Computed values

[r2SCAN0] BST50 (#44): calculated band gap = 4.6 eV [observed: Ba0.5Sr0.5TiO3 (alloy, Pm-3m): optical gap = 3.2 eV (film, spin-coated at 8000 rpm on Si(100), annealed 850 C, reflectance Tauc plot)]